gas-phase EI fragmentation pathway CHF$_2$CH$_2$ + e⁻ → CHF$_2$CH + H⁺ + 2e⁻, parent molecule: 2,2-difluoroethyl radical / PBE0-D3(BJ)//ωB97X-D3(BJ) (remark: not checked against measurements) / 0 K thermochemical limit for the reaction: 18.26 eV
CH$_2$OH* → CH$_2$* + OH* on the Sc/Si-terminated ScSi(010) surface (lattice parameters c < a < b) / rev-vdW-DF2 (remark: this method missed its lab check) / activation energy from the adsorbed reactant: 0.64 eV
a-In–Ga–Zn–O with cation ratio In:Ga:Zn = 1:1:4, O atom (neighbours Ga at 1.89 Å (which has 4 O), Zn at 1.96 Å (4 O), Zn at 2.04 Å (4 O), Zn at 2.09 Å (5 O); 2.46 Å from the defect) at an O vacancy (charge +2; the missing O was bonded to 1 In and 3 Zn; nearest metals Zn at 2.0 Å, Zn at 2.3 Å, In at 2.4 Å, Zn at 2.6 Å and Zn at 3.3 Å), 1 eV broadening, energy scale calibrated to ZnO's measured peak / LAK with a full core hole on r2SCAN geometries (remark: such values missed their lab check; a learned potential made the glass) / oxygen K-edge photoabsorption onset (defined by σ reaching 0.25 Mb): 532.22 eV / spectral centroid E$_c$ of the oxygen K-edge absorption in the range 528 to 548 eV: 538.45 eV / energy position of peak 1 of 2 in the O K-edge X-ray absorption near-edge structure: 535.4 eV / absorption peak position E$_{peak}$ at the O K edge (peak 2 of 2): 543.4 eV
the gas-phase ion-pair formation e⁻ + SbCl → Sb⁺ + Cl⁻ + e⁻ / ωB97M-V//ωB97X-D3(BJ) (remark: not checked against measurements; an atom's spin-orbit lowering may be too small) / 0 K thermochemical limit for the reaction: 8.15 eV
dissociation of adsorbed SiH$_2$Cl into adsorbed SiHCl and H on the Co/Si-terminated CoSi(100) surface / r2SCAN+rVV10//rev-vdW-DF2 (remark: not checked against measurements; the slab's lower magnetic state isn't used) / Δ$_r$E for separately adsorbed species: 0.28 eV
rutile SnO2 (space group P42/mnm), Na on Sn's site, charge -3, no free-carrier scattering, 1e20 defects/cm³, averaged over directions / PBEsol (partly with r2SCAN force constants) + T-matrix and Boltzmann transport (remark: the same calculation in r2SCAN missed its lab check on dopants that give free carriers; the defect's scattering is probably a little low; the change in the bonds probably reaches beyond the atoms calculated) / lattice thermal conductivity reduction at room temperature: 30 % / excess thermal resistivity at room temperature: 11 m K/kW
4H-CSi, complex formed by a Si monovacancy and a C monovacancy (V$_{Si}$–V$_{C}$), 4H polytype, charge +1, spin 3/2, on the hexagonal site of C and the hexagonal site of Si, about C3v symmetry, nucleus: Si with 4 C at 1.84 to 1.90 Å, 1.84 Å from the atom with the most spin, mean of 6 alike / HSE06 (remark: a state with opposed spins is lower; not HSE06's ground state; the isotropic part lacks core polarization) / eigenvalue of A(²⁹Si) closest to zero: 10.5 MHz / intermediate-magnitude principal value of the ²⁹Si hyperfine tensor: 10.8 MHz / ²⁹Si principal hyperfine coupling constant of largest magnitude: 11.3 MHz
bixbyite In$_2$O$_3$, Ag-on-In substitution (Ag$_{In}$), charge +2, on the In site with 6 O at 2.18 Å / r2SCAN (remark: such values missed their lab check) / O 1s core-electron binding energy shift ΔCEBE referenced to defect-free bulk (initial-state model, mean of 6 atoms at a distance of 2.0 Å from the defect centre): 1.70 eV / O 1s core-electron binding energy shift ΔCEBE referenced to defect-free bulk (initial-state model, mean of 2 atoms at a distance of 4.5 Å from the defect centre): 0.75 eV
monoclinic (P21/c) ZrO2 with Gd on 3.12% of the cation sites and Ta on 3.12% of the cation sites, stress-free, one quasi-random Zr30GdTaO64 cell / LDA / orientationally averaged static dielectric constant, clamped cell: 19.7 / lowest principal static κ at fixed strain: 16.0 / intermediate principal component of the static permittivity tensor (clamped): 20.6 / largest principal static dielectric constant at fixed strain: 22.6
zinc-blende Ge$_{0.5}$Si$_{0.5}$ (space group F$\bar{4}$3m, No. 216), Al-on-Ge substitution (Al$_{Ge}$), ordered model, charge -1, no free-carrier scattering, 1e20 defects/cm³ / r2SCAN + T-matrix and Boltzmann transport (remark: this method missed its lab check on dopants that give free carriers; the real, disordered material conducts heat much less well) / κ$_L$ (300 K, boundary MFP 20 nm): 9.16 W/(m·K) / κ$_L$ (300 K, boundary MFP 100 nm): 22.1 W/(m·K) / κ$_L$ (300 K, boundary MFP 1000 nm): 48.5 W/(m·K)
hydroxylated monoclinic HfO2(-111), with 2.3 terminal OH and 2.3 bridging OH per nm², recoil ejection of OH from the surface, kick along the outward normal to the group OH as a whole, which has 1 O-Hf bond to the surface and whose O lies 0.57 Å below the highest atom, 1.31 nm² cell at 0 K, one trajectory after a recoil of 6.542 eV / r2SCAN molecular dynamics / potential energy gain after 6.45 fs: 1.18 eV / potential energy gain after 13.8 fs: 2.57 eV / potential energy gain after 22.34 fs: 3.61 eV / potential energy gain after 31.34 fs: 4.35 eV / potential energy gain after 41.84 fs: 4.81 eV / potential energy gain after 53.84 fs: 5.05 eV
the reaction C2H6* → 2 CH3* on Co/Si-terminated CoSi2(110) / r2SCAN+rVV10//rev-vdW-DF2 (remark: not checked against measurements) / Δ$_r$E for separately adsorbed species: -0.25 eV